First-principles data

Si(111), with one H on each top Si atom, etch step (*Si)SiHF2 → *SiF + SiHF(g) (SiHF leaving), 1.15 nm² cell by r2SCAN+rVV10 (remark: the saddle covers only part of the step; the saddle may be that of another motion) -> ZPE(TS) − ZPE(IS) -0.07 eV
(101) surface of α-cristobalite SiO2 with 4.9 F/nm², ligand transfer F* + Zn(CH3)2 → CH3* + ZnF(CH3), which hands CH3 to a top Si atom (originally bonded to 3 O and 1 F), surface unit cell of 1.63 nm² by r2SCAN+rVV10 -> ZPE correction to the activation energy from the adsorbed state 0.00 eV, ZPVE correction to the saddle-point energy relative to isolated reactants 0.03 eV, zero-point correction to the adsorption energy before reaction 0.03 eV, ZPVE correction to ΔE_rxn (separated products relative to separated reactants) 0.03 eV
Si0.5Ge0.5(100)-(2×1):H (one H per dimer atom), etch step (*Ge)(*GeH)(*Si)Si(OH) + H2O(g) + H2O(g) → (*Ge)(*GeH)Si(OH)2 + *SiH + H2O(g) (H2O breaking the Si-Si back bond, with a second H2O as the proton's relay), scission of the 2.36 Å bond at the Si center initially coordinated by one O (1.66 Å), one Si (2.36 Å) and two Ge (2.41, 2.47 Å), 1.22 nm² cell by r2SCAN+rVV10 (remark: one random arrangement of the alloy) -> zero-point energy correction to the barrier relative to the adsorbed reactant -0.11 eV, ΔE_ZPE of the transition state vs. separated reactants 0.08 eV, zero-point energy correction to the co-adsorption energy of the two reactant molecules 0.19 eV, ΔE_ZPE (separated reactants → separated products) 0.02 eV